Simulation summary

With HSE06, we obtain for ordinary Zn–O bond in the vicinity of the interface of amorphous HfO2 on amorphous InGaZnO4 (0.4 Å into the amorphous HfO2 from interface 1, total charge 0, reaction: Zn-O + H2 → Zn-H + H-O) (remark: one path at one site in one model; not checked against measurements) an energy of the transition state relative to the neutral site alone and H2 in the gas of 2.27 eV.

Calculations on the reaction O-H* + Ru(EtCp)2 → O-Ru(EtCp)* + EtCpH (Ru(EtCp)2 = bis(ethylcyclopentadienyl)ruthenium) at a full inhibitor layer of (dimethylamino)trimethylsilane (bound by SiMe3(NMe2) + H* → SiC3H9* + C2H7N; 2.7 per nm²) on a-Al2O3 slab with 7.2 surface OH per nm² (1.11 nm² slab cell, gas phase at 10 Pa) with transition-state theory on r2SCAN+rVV10 (remark: not checked against measurements; a higher saddle may lie on the way; from a constrained structure, not a true saddle; one patch of a glass that a learned potential made; the slab has a lower form; with estimated vibrations) yield a log10 of the net rate per site in s⁻¹, ignoring competing reactions (150 °C) of -36.0, a log10 of the net rate per site in s⁻¹, ignoring competing reactions (250 °C) of -29.6 and a log10 of the net rate per site in s⁻¹, ignoring competing reactions (350 °C) of -25.2.

Calculations on the reaction CHCHCHCH(CH)O* + O* → CHCHCHCH(C)O* + OH* on Mo(111) with harmonic transition-state theory on r2SCAN+rVV10//rev-vdW-DF2 (remark: the same calculation in rev-vdW-DF2 missed its lab check on barriers) yield a log10 of the forward rate constant in s⁻¹ (200 °C, per site at unit coverages) of 2.3, a log10 of the forward rate constant in s⁻¹ (300 °C, per site at unit coverages) of 4.2, a log10 of the forward rate constant in s⁻¹ (400 °C, per site at unit coverages) of 5.6 and a log10 of the backward rate constant in s⁻¹ (300 °C, per site at unit coverages) of 3.5.

Calculations on gaseous WCp2⁻ (doublet, anion of: bis(cyclopentadienyl)tungsten) with ωB97X-D3(BJ) yield a shortest W-C distance (center to ligand) of 2.246 Å, a longest W-C distance (center to ligand) of 2.361 Å and a Cp-W-Cp angle of 177 degrees.

With optB88-vdW//rev-vdW-DF2, we obtain for the reaction Ni(CH2CHCH2)(Cp)* → Ni(CH2CHCH)(Cp)* + H* on Ni/Si-terminated NiSi(111) precovered with 2.6 Si per nm² (1.16 nm² cell) (remark: the same calculation in rev-vdW-DF2 missed its lab check on clean surfaces' barriers; the clean surface was searched harder than the layer; it binds differently on the clean surface) an energy of the transition state less that on the clean surface, both relative to the gas of -0.13 eV.

Calculations on the reaction Si3H8* → SiH3SiH2* + SiH3* on Si-terminated NbSi2(10-12) with r2SCAN+rVV10//rev-vdW-DF2 (remark: the same calculation in rev-vdW-DF2 missed its lab check; it probably has a faster way to split; no saddle was found on the path) yield an energy of the proposed path's top above the adsorbed reactant of 0.00 eV and an energy of the proposed path's top relative to the gas-phase reactant of -1.59 eV.

Calculations on the reaction in water in which the HO2⁻ anion oxidizes the Si–H bond of Si(OH)2F-H (stepwise oxidation mechanism, 3 additional explicit waters, etchant concentration 1 mol/L) with r2SCAN-D4/SMD//B3LYP-D4 (remark: this method missed its lab check) yield a Gibbs energy of the reactant complex relative to the separated reactants (25 °C) of -29.9 kJ/mol, a Gibbs energy of the first transition state relative to the separated reactants (Si-O forms, 25 °C) of 1.9 kJ/mol, a Gibbs energy of the intermediate relative to the separated reactants (adduct, 25 °C) of -28.3 kJ/mol, a Gibbs energy of the second transition state relative to the separated reactants (H-O forms, Si-H breaks and O-O breaks, 25 °C) of -5.0 kJ/mol and a Gibbs energy of the product complex relative to the separated reactants (25 °C) of -467.7 kJ/mol.

Calculations on MoO2Br2* + H* → MoO2Br* + HBr* on the Si-terminated (10-11) surface of hexagonal MoSi2 with rev-vdW-DF2 yield a Mo-Br distance in the transition state (breaking bond) of 3.04 Å, a Br-H distance in the transition state (forming bond) of 1.47 Å, a magnitude of the transition state's imaginary frequency (rigid slab) of 29 cm-1, a net Bader charge on the adsorbate in the transition state of -1.72 e and a zero-point correction to the forward barrier of -0.03 eV.

Calculations on the etch step (*Si)(*SiH)SiH2 + H(g) → (*Si)SiH3 + *SiH• (H• breaking the Si-Si chain bond; once the site has reacted with 1 H2) on Si(110), with one H on each top Si atom (1.25 nm² cell) with r2SCAN+rVV10 (remark: its k-points omit Γ, so the gap may be too wide) yield a highest occupied level of the slab (before the step, relative to vacuum) of -5.32 eV and a lowest unoccupied level of the slab (before the step, relative to vacuum) of -3.25 eV.

With LAK, we obtain for O interstitial in a TiN(001)/amorphous Ta2O5/TiN(001) stack with 5.2 additional O per nm² (1.8 Å from the outermost electrode layer at interface 1, areal density 8.6×10¹³ cm⁻²) (remark: one site in one model; includes a wider rearrangement of the stack; only its sign was checked against measurements) a shift of the electron barrier (positive if the effective work function rises) of 0.11 eV.

With transition-state theory on r2SCAN+rVV10, we obtain for one H2 molecule in a-C:H with 36 at.% H (modeled as C96H54) (remark: this method missed its lab check on average over such films; the glass is a bond-switching model; uncertain by an order of magnitude or more; a real film may be far more permeable) a log10 of the permeability in mol/(m s Pa) (dilute gas, 25 °C, median over 5 cells) of -25.3, a log10 of the permeability in mol/(m s Pa) (dilute gas, 200 °C, median over 5 cells) of -20.9 and a log10 of the permeability in mol/(m s Pa) (dilute gas, 400 °C, median over 5 cells) of -18.6.

With HSE06 on r2SCAN geometries, we obtain for an In atom (bonded to 5 O; 3.21 Å from the defect) at interstitial H (charge -1; as a hydroxyl; nearest metals In at 2.6 Å, In at 2.7 Å, In at 3.0 Å, In at 3.2 Å and In at 3.2 Å) in amorphous form of In2O3 (remark: such values missed their lab check, which had only other elements; a learned potential made the glass; it may ionize in a larger cell; metals trap two of the electrons, and in HSE06 such forms are almost never as stable as charge +1; includes a lasting rearrangement of the glass) a quadrupole coupling C_Q of ¹¹⁵In of 210 MHz.